Relaxed structures from a DFT study of interstitial V at the 90° Shockley partial in Si (Fd-3m)

They can include metastable forms and reference structures, such as a clean host or a free molecule. Learned potentials proposed many of the starting structures, and made any amorphous part.

The defect in the dipole's cell (Si576V, net moment 5 μB), relaxed in r2SCAN:
577
Lattice="18.8602 -18.9094 0.0129 21.0645 18.9094 -0.0214 0 0 15.3992" pbc="T T T"
Si 19.64 -16.15 0.018
Si 21.828 -15.348 0.019
Si 15.069 -12.997 0.012
Si 21.738 -12.991 0.014
Si 17.29 -12.204 0.016
Si 23.923 -12.161 0.012
Si 10.554 -9.851 0.017
Si 17.259 -9.841 0.012
Si 23.898 -9.82 0.009
Si 19.484 -9.058 0.012
Si 19.513 -6.7 0.012
Si 26.127 -6.699 0.001
Si 8.261 -5.88 0.01
Si 15.071 -5.895 0.006
Si 21.738 -5.913 0.009
Si 28.339 -5.935 0.023
Si 21.835 -3.56 0.011
Si 28.385 -3.592 0.031
Si 15.169 -3.529 0.005
Si 3.68 -2.756 0.019
Si 17.442 -2.757 0.006
Si 24.067 -2.782 0.004
Si 17.741 -0.409 0.015
Si 1.082 0.397 0.029
Si 19.979 0.396 -0.001
Si 20.265 2.745 0.008
Si 34.016 2.705 0.01
Si 7.34 2.792 0.002
Si 13.746 2.894 0.017
Si 22.514 3.543 0.009
Si 36.225 3.549 0
Si 15.956 3.603 0.008
Si 16.018 5.938 0.01
Si 22.622 5.901 0.006
Si 29.365 5.886 0.015
Si 18.229 6.708 0.004
Si 24.865 6.681 0.009
Si 31.62 6.659 -0.003
Si 24.895 9.047 0.004
Si 11.643 9.063 -0.009
Si 18.25 9.055 0.005
Si 13.85 9.823 0.024
Si 20.457 9.848 -0.001
Si 27.129 9.833 0.013
Si 20.423 12.204 -0.004
Si 27.104 12.208 0
Si 16.022 12.936 -0.009
Si 22.631 12.995 -0.005
Si 22.537 15.354 -0.008
Si 18.105 16.131 -0.01
Si 3.348 -0.397 0.08
Si 7.63 0.429 0.072
Si 29.332 3.521 0.061
Si 13.827 12.157 0.055
Si 30.6 -2.879 0.151
Si 13.35 0.612 0.264
Si 31.14 -0.651 0.658
Si 11.137 0.617 1.256
Si 33.341 -0.597 1.667
Si 11.721 -3.422 1.806
Si 10.579 2.868 1.76
Si 16.322 -16.146 1.94
Si 18.523 -15.345 1.943
Si 18.422 -12.989 1.938
Si 25.024 -12.959 1.923
Si 13.898 -12.253 1.937
Si 20.629 -12.199 1.937
Si 13.893 -9.861 1.93
Si 20.596 -9.844 1.934
Si 27.187 -9.819 1.908
Si 16.132 -9.063 1.939
Si 29.405 -9.095 1.927
Si 9.434 -9.033 1.944
Si 22.804 -9.044 1.935
Si 29.4 -6.775 1.935
Si 16.165 -6.688 1.942
Si 22.832 -6.695 1.933
Si 9.437 -6.632 1.93
Si 18.411 -5.911 1.939
Si 25.048 -5.912 1.927
Si 11.689 -5.821 1.869
Si 25.135 -3.561 1.93
Si 4.834 -3.533 1.948
Si 18.515 -3.548 1.942
Si 33.745 -2.892 1.926
Si 20.763 -2.758 1.934
Si 27.351 -2.784 1.948
Si 14.058 -2.7 1.909
Si 21.034 -0.408 1.923
Si 27.603 -0.427 1.887
Si 23.297 0.392 1.885
Si 37.714 0.404 1.916
Si 23.623 2.737 1.922
Si 4.075 2.761 1.934
Si 16.97 2.753 1.937
Si 32.739 3.391 1.921
Si 19.197 3.544 1.934
Si 25.914 3.497 1.93
Si 6.227 3.609 1.905
Si 12.714 3.73 1.922
Si 32.722 5.806 1.919
Si 19.3 5.899 1.93
Si 25.993 5.874 1.923
Si 12.736 6.037 1.931
Si 14.952 6.737 1.935
Si 21.524 6.696 1.929
Si 8.342 6.768 1.863
Si 28.27 9.041 1.939
Si 14.955 9.064 1.945
Si 21.557 9.057 1.927
Si 17.155 9.844 1.93
Si 23.782 9.847 1.926
Si 17.119 12.187 1.929
Si 23.756 12.212 1.923
Si 19.31 12.987 1.922
Si 25.979 13.011 1.926
Si 19.212 15.337 1.915
Si 21.397 16.143 1.916
Si 21.084 18.502 1.927
Si 31.595 -6.017 2.021
Si 7.058 -2.704 1.956
Si 14.531 -0.373 2.01
Si 4.479 0.415 2.001
Si 16.749 0.4 1.962
Si 30.401 2.636 2.012
Si 28.249 6.643 1.965
Si 31.576 -3.692 2.09
Si 6.792 -0.338 2.107
Si 29.845 0.319 2.365
Si 11.236 -0.341 3.464
Si 34.257 0.341 3.682
Si 9.469 3.684 3.696
Si 26.088 -9.071 3.84
Si 12.777 -9.03 3.846
Si 12.793 -6.63 3.825
Si 10.66 -2.647 3.754
Si 24.3 -0.41 3.828
Si 36.569 -0.418 3.783
Si 1.104 0.405 3.847
Si 26.52 0.376 3.785
Si 33.985 2.706 3.826
Si 13.687 2.783 3.829
Si 22.524 3.539 3.846
Si 36.209 3.532 3.835
Si 22.631 5.904 3.848
Si 9.45 6.008 3.765
Si 24.877 6.686 3.845
Si 24.911 9.062 3.846
Si 20.415 12.193 3.848
Si 27.147 12.256 3.847
Si 22.621 12.986 3.846
Si 22.52 15.342 3.84
Si 18.108 16.145 3.837
Si 19.646 -16.146 3.869
Si 21.832 -15.342 3.87
Si 15.064 -13.011 3.857
Si 21.733 -12.992 3.863
Si 17.288 -12.214 3.861
Si 23.926 -12.195 3.858
Si 10.549 -9.868 3.862
Si 23.889 -9.852 3.856
Si 17.262 -9.85 3.859
Si 19.487 -9.062 3.859
Si 19.519 -6.703 3.857
Si 26.09 -6.743 3.852
Si 28.304 -6.037 3.853
Si 15.054 -5.87 3.865
Si 21.743 -5.908 3.857
Si 8.323 -5.801 3.864
Si 28.321 -3.728 3.862
Si 21.846 -3.553 3.853
Si 34.816 -3.61 3.878
Si 15.127 -3.494 3.871
Si 8.312 -3.386 3.855
Si 3.655 -2.765 3.864
Si 24.072 -2.762 3.851
Si 17.42 -2.745 3.868
Si 3.336 -0.405 3.871
Si 17.721 -0.395 3.925
Si 13.433 0.425 3.903
Si 19.989 0.395 3.879
Si 20.274 2.746 3.856
Si 26.99 2.701 3.881
Si 7.295 2.894 3.857
Si 15.905 3.551 3.858
Si 29.362 5.818 3.907
Si 15.996 5.903 3.859
Si 31.61 6.638 3.853
Si 18.211 6.685 3.853
Si 11.643 6.773 3.852
Si 18.24 9.035 3.851
Si 11.638 9.093 3.859
Si 13.858 9.812 3.878
Si 20.447 9.837 3.852
Si 27.15 9.865 3.855
Si 13.843 12.134 3.909
Si 16.02 12.956 3.861
Si 30.459 -2.877 4.022
Si 29.323 3.412 3.963
Si 7.704 0.604 4.124
Si 29.885 -0.638 4.563
Si 9.908 0.608 5.124
Si 27.677 -0.618 5.545
Si 10.446 2.852 5.628
Si 11.711 -3.434 5.74
Si 33.417 -0.433 5.711
Si 37.696 0.395 5.705
Si 8.357 6.748 5.715
Si 21.102 18.509 5.743
Si 16.298 -16.156 5.786
Si 18.506 -15.357 5.792
Si 18.412 -12.999 5.79
Si 25.023 -12.944 5.797
Si 13.94 -12.207 5.783
Si 20.621 -12.209 5.789
Si 20.586 -9.854 5.787
Si 13.914 -9.831 5.77
Si 27.194 -9.828 5.761
Si 22.794 -9.062 5.781
Si 29.399 -9.064 5.794
Si 9.43 -9.046 5.788
Si 16.15 -9.049 5.782
Si 16.18 -6.682 5.779
Si 22.814 -6.716 5.783
Si 29.394 -6.741 5.801
Si 9.434 -6.645 5.785
Si 31.601 -6.007 5.841
Si 18.425 -5.907 5.782
Si 25.024 -5.947 5.778
Si 11.681 -5.831 5.763
Si 25.082 -3.612 5.782
Si 4.818 -3.549 5.78
Si 18.532 -3.548 5.781
Si 27.29 -2.901 5.772
Si 20.782 -2.753 5.781
Si 33.702 -2.796 5.781
Si 7.028 -2.707 5.771
Si 14.019 -2.696 5.82
Si 21.067 -0.403 5.791
Si 4.318 0.409 5.822
Si 16.591 0.405 5.85
Si 23.305 0.402 5.774
Si 16.957 2.747 5.786
Si 4.078 2.773 5.783
Si 23.602 2.752 5.78
Si 19.192 3.536 5.778
Si 25.875 3.529 5.782
Si 32.856 3.508 5.783
Si 6.235 3.63 5.801
Si 12.66 3.584 5.755
Si 12.704 5.929 5.763
Si 19.298 5.895 5.778
Si 25.975 5.895 5.778
Si 32.783 5.881 5.773
Si 14.918 6.691 5.784
Si 21.525 6.687 5.774
Si 28.231 6.663 5.802
Si 14.94 9.029 5.797
Si 21.557 9.048 5.774
Si 28.259 9.049 5.783
Si 17.146 9.814 5.776
Si 23.781 9.835 5.772
Si 17.122 12.156 5.771
Si 23.751 12.2 5.768
Si 19.306 12.986 5.77
Si 25.972 12.996 5.77
Si 19.216 15.344 5.764
Si 21.404 16.147 5.766
Si 31.577 -3.684 5.891
Si 6.527 -0.373 5.884
Si 14.267 -0.335 5.949
Si 30.633 2.677 5.878
Si 31.236 0.371 6.165
Si 9.815 -0.372 7.31
Si 10.409 -2.68 7.597
Si 24.446 -0.41 7.646
Si 26.761 0.336 7.555
Si 34.514 0.369 7.604
Si 9.465 3.676 7.588
Si 9.442 5.999 7.642
Si 19.638 -16.15 7.719
Si 21.827 -15.348 7.719
Si 15.071 -12.997 7.714
Si 21.737 -12.991 7.714
Si 17.292 -12.203 7.716
Si 23.922 -12.162 7.713
Si 10.549 -9.864 7.715
Si 17.262 -9.838 7.713
Si 23.898 -9.82 7.709
Si 12.785 -9.052 7.697
Si 19.487 -9.053 7.712
Si 26.106 -9.039 7.687
Si 12.815 -6.666 7.675
Si 19.519 -6.693 7.712
Si 26.126 -6.699 7.702
Si 8.26 -5.882 7.709
Si 15.071 -5.896 7.706
Si 21.746 -5.903 7.71
Si 28.338 -5.932 7.724
Si 28.381 -3.587 7.732
Si 34.81 -3.636 7.68
Si 8.185 -3.509 7.698
Si 15.17 -3.53 7.705
Si 21.851 -3.543 7.711
Si 3.679 -2.755 7.719
Si 17.445 -2.757 7.707
Si 24.085 -2.753 7.704
Si 17.745 -0.408 7.716
Si 36.724 -0.412 7.662
Si 1.08 0.397 7.73
Si 19.986 0.395 7.7
Si 20.263 2.746 7.707
Si 27.022 2.696 7.669
Si 34.014 2.705 7.712
Si 7.34 2.791 7.701
Si 13.746 2.894 7.717
Si 29.331 3.436 7.736
Si 22.512 3.542 7.706
Si 36.223 3.548 7.703
Si 15.956 3.603 7.708
Si 29.362 5.832 7.715
Si 16.018 5.937 7.709
Si 22.62 5.901 7.704
Si 31.609 6.644 7.697
Si 11.646 6.742 7.683
Si 18.229 6.708 7.703
Si 24.863 6.68 7.705
Si 24.894 9.047 7.702
Si 11.642 9.065 7.692
Si 18.25 9.054 7.704
Si 13.851 9.818 7.722
Si 20.457 9.848 7.698
Si 27.129 9.83 7.71
Si 20.423 12.203 7.695
Si 27.104 12.206 7.699
Si 16.021 12.938 7.686
Si 22.631 12.995 7.694
Si 22.536 15.354 7.692
Si 18.105 16.133 7.686
Si 30.597 -2.86 7.849
Si 3.347 -0.397 7.781
Si 7.63 0.429 7.772
Si 13.83 12.148 7.751
Si 13.35 0.612 7.964
Si 31.142 -0.616 8.338
Si 11.136 0.617 8.955
Si 33.336 -0.612 9.362
Si 11.72 -3.424 9.506
Si 10.579 2.868 9.46
Si 16.319 -16.148 9.643
Si 18.521 -15.346 9.645
Si 18.421 -12.989 9.639
Si 25.024 -12.959 9.623
Si 13.896 -12.255 9.637
Si 20.629 -12.198 9.637
Si 13.893 -9.862 9.629
Si 20.597 -9.842 9.634
Si 27.186 -9.819 9.608
Si 16.133 -9.063 9.639
Si 29.403 -9.093 9.628
Si 9.431 -9.04 9.642
Si 22.805 -9.042 9.635
Si 29.397 -6.772 9.637
Si 16.167 -6.686 9.642
Si 22.834 -6.691 9.634
Si 9.436 -6.635 9.629
Si 18.415 -5.908 9.639
Si 25.049 -5.908 9.628
Si 11.687 -5.823 9.569
Si 25.141 -3.555 9.631
Si 4.833 -3.533 9.647
Si 18.52 -3.544 9.643
Si 33.752 -2.901 9.623
Si 20.773 -2.752 9.635
Si 14.058 -2.701 9.609
Si 21.055 -0.401 9.622
Si 27.606 -0.424 9.596
Si 23.33 0.39 9.578
Si 37.706 0.401 9.615
Si 23.621 2.74 9.621
Si 4.076 2.761 9.634
Si 16.97 2.753 9.638
Si 32.731 3.385 9.629
Si 19.197 3.544 9.635
Si 25.911 3.495 9.615
Si 6.227 3.608 9.605
Si 12.714 3.73 9.622
Si 32.72 5.801 9.619
Si 19.3 5.899 9.63
Si 25.988 5.871 9.621
Si 12.736 6.037 9.63
Si 14.952 6.736 9.634
Si 21.524 6.695 9.629
Si 8.342 6.768 9.563
Si 28.266 9.033 9.634
Si 14.956 9.063 9.644
Si 21.557 9.056 9.627
Si 17.155 9.844 9.628
Si 23.782 9.846 9.625
Si 17.119 12.187 9.625
Si 23.756 12.211 9.623
Si 19.31 12.987 9.621
Si 25.979 13.01 9.624
Si 19.211 15.337 9.612
Si 21.396 16.143 9.615
Si 21.079 18.501 9.626
Si 31.596 -6.026 9.712
Si 27.357 -2.781 9.66
Si 7.057 -2.705 9.656
Si 14.531 -0.373 9.709
Si 4.479 0.415 9.7
Si 16.75 0.399 9.662
Si 30.382 2.652 9.721
Si 28.248 6.635 9.652
Si 31.584 -3.706 9.77
Si 6.792 -0.338 9.807
Si 29.809 0.346 9.972
Si 11.236 -0.341 11.163
Si 34.245 0.329 11.381
Si 9.469 3.684 11.395
Si 26.09 -9.067 11.54
Si 12.776 -9.031 11.546
Si 12.792 -6.631 11.524
Si 10.66 -2.647 11.454
Si 24.319 -0.405 11.538
Si 36.562 -0.421 11.486
Si 1.102 0.404 11.546
Si 26.545 0.376 11.517
Si 33.974 2.695 11.532
Si 13.688 2.783 11.528
Si 22.527 3.538 11.549
Si 36.201 3.528 11.537
Si 22.631 5.903 11.549
Si 9.451 6.008 11.464
Si 24.877 6.684 11.545
Si 24.911 9.06 11.546
Si 20.414 12.193 11.547
Si 27.146 12.256 11.544
Si 22.621 12.985 11.545
Si 22.519 15.341 11.54
Si 18.109 16.142 11.537
Si 19.647 -16.146 11.568
Si 21.833 -15.342 11.57
Si 15.061 -13.014 11.557
Si 21.734 -12.991 11.562
Si 17.286 -12.216 11.561
Si 23.927 -12.193 11.558
Si 10.548 -9.869 11.562
Si 17.262 -9.851 11.559
Si 23.891 -9.85 11.556
Si 19.487 -9.061 11.559
Si 19.522 -6.701 11.558
Si 26.094 -6.738 11.552
Si 28.305 -6.026 11.559
Si 15.054 -5.871 11.564
Si 21.747 -5.904 11.558
Si 8.323 -5.801 11.563
Si 28.33 -3.715 11.572
Si 34.82 -3.618 11.574
Si 15.127 -3.494 11.57
Si 21.853 -3.549 11.556
Si 8.311 -3.386 11.553
Si 3.654 -2.766 11.563
Si 24.081 -2.756 11.554
Si 17.421 -2.745 11.568
Si 3.334 -0.405 11.57
Si 17.723 -0.395 11.623
Si 13.433 0.425 11.601
Si 19.994 0.395 11.575
Si 20.276 2.746 11.557
Si 26.983 2.707 11.574
Si 7.295 2.893 11.556
Si 15.905 3.552 11.558
Si 29.355 5.831 11.605
Si 15.996 5.904 11.559
Si 31.607 6.636 11.552
Si 18.211 6.686 11.553
Si 11.643 6.772 11.552
Si 18.239 9.036 11.55
Si 11.638 9.092 11.558
Si 13.858 9.812 11.576
Si 20.447 9.837 11.552
Si 27.149 9.865 11.551
Si 13.843 12.133 11.606
Si 16.021 12.95 11.559
Si 30.48 -2.888 11.695
Si 29.308 3.435 11.664
Si 7.704 0.603 11.823
Si 29.951 -0.629 12.145
Si 9.908 0.608 12.824
Si 27.778 -0.551 13.276
Si 10.446 2.852 13.328
Si 11.711 -3.432 13.439
Si 33.445 -0.448 13.433
Si 37.695 0.394 13.404
Si 8.357 6.748 13.414
Si 21.102 18.509 13.442
Si 16.299 -16.156 13.484
Si 18.507 -15.357 13.491
Si 18.413 -12.998 13.489
Si 25.023 -12.944 13.496
Si 13.932 -12.215 13.481
Si 20.623 -12.206 13.488
Si 13.91 -9.837 13.469
Si 20.589 -9.85 13.486
Si 27.195 -9.828 13.46
Si 16.146 -9.053 13.481
Si 22.799 -9.054 13.48
Si 29.4 -9.064 13.493
Si 9.432 -9.041 13.488
Si 16.177 -6.685 13.478
Si 22.823 -6.706 13.483
Si 29.397 -6.742 13.501
Si 9.435 -6.642 13.485
Si 31.603 -6.005 13.538
Si 18.422 -5.911 13.481
Si 25.037 -5.928 13.477
Si 11.682 -5.829 13.463
Si 18.529 -3.552 13.48
Si 25.113 -3.587 13.482
Si 4.818 -3.55 13.479
Si 20.777 -2.757 13.48
Si 27.324 -2.843 13.484
Si 33.713 -2.81 13.484
Si 7.028 -2.707 13.47
Si 14.019 -2.695 13.519
Si 21.058 -0.408 13.492
Si 4.318 0.408 13.521
Si 16.591 0.406 13.547
Si 23.292 0.404 13.466
Si 16.958 2.748 13.486
Si 23.604 2.75 13.486
Si 4.079 2.773 13.482
Si 19.193 3.537 13.479
Si 25.877 3.528 13.48
Si 32.833 3.485 13.491
Si 6.236 3.631 13.5
Si 12.66 3.584 13.455
Si 12.704 5.929 13.462
Si 19.299 5.896 13.478
Si 25.976 5.896 13.482
Si 32.773 5.869 13.473
Si 14.918 6.693 13.484
Si 21.526 6.687 13.475
Si 28.224 6.68 13.494
Si 14.938 9.033 13.499
Si 21.557 9.048 13.474
Si 28.259 9.062 13.483
Si 17.146 9.814 13.476
Si 23.782 9.835 13.472
Si 17.121 12.156 13.472
Si 23.751 12.2 13.467
Si 19.306 12.985 13.47
Si 25.972 12.995 13.469
Si 19.216 15.343 13.465
Si 21.403 16.146 13.466
Si 31.581 -3.682 13.583
Si 6.527 -0.373 13.583
Si 14.268 -0.334 13.647
Si 30.588 2.671 13.572
Si 31.251 0.348 13.793
Si 9.815 -0.372 15.009
Si 10.41 -2.679 15.296
Si 26.627 0.346 15.283
Si 34.526 0.376 15.315
V 29.141 0.941 15.277
Si 9.465 3.676 15.287
Si 9.442 5.999 15.341
Si 12.789 -9.046 15.397
Si 26.106 -9.039 15.385
Si 12.817 -6.662 15.374
Si 34.81 -3.64 15.388
Si 8.186 -3.507 15.398
Si 24.374 -0.441 15.355
Si 36.732 -0.414 15.366
Si 27.008 2.71 15.382
Si 11.647 6.741 15.382
